Computed values

According to transition-state theory on optB88-vdW//r2SCAN+rVV10 (no better than guessing on published processes), the initial uptake of tricarbonyl(trimethylenemethane)ruthenium after the inhibitor 3-hexyne (100 Pa; a layer with a one-molecule gap in each cell wherever it stays) on bare Ru(0001) as against amorphous HfO₂ with 6.7 × 10¹⁴ OH/cm² (precursor at 10 Pa) (remark: r2SCAN+rVV10 missed its lab check on sticking probabilities; first steps on ideal surfaces, not a film's selectivity; one patch of a glass that a learned potential made; the limits are for a further step that takes 1 s or no time; this approach missed its lab check on selectivity; uptake on Ru(0001) is rough) has a lower limit of log10 r_uptake(Ru(0001)) − log10 r_uptake(HfO₂) at 150 °C of -5.6, a lower limit of log10 r_uptake(Ru(0001)) − log10 r_uptake(HfO₂) at 250 °C of -4.4, a lower limit of log10 r_uptake(Ru(0001)) − log10 r_uptake(HfO₂) at 350 °C of -3.6, an upper limit of log10 of the uptake rate on Ru(0001) over that on HfO₂ at 150 °C of -3.7, an upper limit of log10 of the uptake rate on Ru(0001) over that on HfO₂ at 250 °C of -2.4 and an upper limit of log10 of the uptake rate on Ru(0001) over that on HfO₂ at 350 °C of -2.1.